According to spline MEAM (force field), R8 elemental silicon (-1% biaxial strain in the (0001) plane) (remark: doubtful: this method may have relaxed the cell to another structure than the given one) has a strain-induced change in total energy of 4.235 meV atom⁻¹ and a ⟨σ∥⟩ (tension positive) of -3.933 GPa. At the GLLB-SC level, LiNa3S4Zn2 in Imm2, no. 44 (at 5 GPa) shows a calculated band gap of 3.48 eV. At the MACE-MPA-0 (machine-learned potential) level, hafnium germanate in Pmmn, no. 59 (remark: doubtful: it relaxed to a cell whose proportions differ from the given one's by over 8%) shows a lowest zone-centre optic mode frequency (negative when imaginary) of -113.6 cm^-1. At the LDA level, H6O4PbSn3 in Fm-3m, no. 225 (at 12 GPa) shows a volume of 9.7 Å^3/atom.